DFT results

PtAu4 (space group I4/m), (101) surface, 10.3 Å film / PET-MAD-S 1.6 (machine-learned potential) / surface energy γ 1.30 J m-2